First-principles data

LiBH4 [Pnma] by rev-vdW-DF2 -> net moment 0.00 μB per atom
Nd$_{3}$LuN$_{4}$ (neodymium lutetium nitride) [P4/mmm, No. 123] by r2SCAN (remark: 4f moments left out) -> net moment 0.00 μB per atom